We ran PBE on LiMnF4 [P21/c, No. 14] and found that its maximum local moment m_max is 3.17 μ_B, its μ_0M_s is 0.66 T and its energy advantage of parallel spin alignment over the best alternative arrangement is 0.0 meV per magnetic atom.